Computed values

Rb$_3$Tm$_2$BiS$_6$ in C2/m, no. 12 / r2SCAN+rVV10 / valence-band separation E$_{v1}$ − E$_{v2}$: 0.30 eV
Ti$_5$WGa$_4$ in P4/mmm, no. 123 / r²SCAN / total m$_s$ (with SOC): 0.85 μB per formula unit
FrSnS$_3$ in P$\bar{1}$, no. 2 / r2SCAN+rVV10 / minimum S–S interatomic distance: 2.10 Å / nearest-neighbour bond length d(Sn–S): 2.42 Å / nearest-neighbour bond length d(Fr–S): 3.55 Å
Zr3Ni8Ga in R3m / r²SCAN / V$_{zz}$(Ga): -0.15 ×10²¹ V/m² / electric field gradient asymmetry η at the gallium nucleus: 0.00 / magnitude of the Ga quadrupole coupling constant: 0.602 MHz / frequency of the uppermost Ga NQR line: 0.301 MHz
YAu3Ga2 in C2/m / r²SCAN / formation energy per atom: -0.57 eV atom⁻¹
Y$_4$Nb$_2$In$_3$C$_3$ in C2/c, no. 15 / r²SCAN / mean atomic volume: 19.8 Å^3/atom
ScInSn in Cmcm, no. 63 / r²SCAN / hyperbolic window width: 0.00 eV / average interband contribution to Im(ε) in the 800–2500 nm range: 39
C$_{26}$H$_{28}$CoN$_6$O$_8$ in P$\bar{1}$, no. 2 / r2SCAN+rVV10 / occupation n_2p per C atom: 2.6 / occupied C 2p band center relative to the valence band maximum: -5.88 eV / occupation n_2p per O atom: 4.9 / occupied O 2p band center relative to the valence band maximum: -4.87 eV
FrBi(SO$_4$)$_2$ in R$\bar{3}$, no. 148 / r²SCAN / energy above the ground-state hull: 0.0 meV per atom / calculated density: 4.91 g/cm³ / formation enthalpy with spin-orbit coupling: -1.598 eV atom⁻¹
Rb$_6$AmO$_6$ in R$\bar{3}$, no. 148 / r²SCAN / occupation n_2p per O atom: 5.0 / occupied O 2p band center relative to the valence band maximum: -1.90 eV
MnPdSi in P$\bar{6}$2m, no. 189 / r²SCAN / shear modulus of elasticity: 68.1 GPa / elastic modulus (E): 176 GPa / Poisson coefficient: 0.29 / calculated density: 7.34 g/cm³ / bulk modulus B: 142 GPa / universal anisotropic index: 0.21
Li$_2$CoGeO$_4$ in Pc, no. 7 / r2SCAN+U / Néel temperature T$_N$: 6.4 K / mean-field ordering temperature: 11 K / paramagnetic Curie–Weiss temperature: -6.7 K / bandwidth of the spin-wave dispersion: 2.3 meV / spin-wave velocity along the fastest direction: 1.2 km s⁻¹ / smallest spin wave velocity: 0.44 km s⁻¹ [observed: Li2CoGeO4 (phase not stated): Néel temperature = 13.5 K]